First-principles data

Formula; Space group; Theory; Result
Sr4CoN3; C2/m; PET-OMat, harmonic, on a structure that the potential relaxed and DFT didn't; "minimum optical mode frequency at Γ from a machine-learning force field (MLFF, imaginary modes negative) 63 1/cm; highest Γ-point phonon frequency without LO-TO splitting (machine-learning potential) 697 1/cm; minimum phonon frequency over cell-doubling q-points with a machine-learned interatomic potential (negative values denote imaginary frequencies) 34 1/cm; wavenumber of the largest imaginary mode from a machine-learned force field (written as negative, 0 if absent) 0 1/cm; highest phonon wavenumber calculated with a machine-learning force field 698 1/cm; mean phonon frequency ⟨ω⟩ (MLIP) 209 1/cm"
Mo3Ge2; I4/m; DFT (r2SCAN); mean atomic volume 15.1 Å3/atom
monoclinic Fe7Al8; No. 12; PBEsol+DMFT at 600 K with a fixed double counting, paramagnetic; "energy gap from paramagnetic DMFT 0.0 eV; largest DMFT instantaneous local moment m_inst along the spin quantisation axis 2.12 μ_B; largest persistent on-site moment along one axis in the paramagnetic DMFT solution 1.46 μ_B"
orthorhombic NaBi2SbO6; No. 60; r2SCAN+rVV10; mean atomic volume 15.0 Å3/atom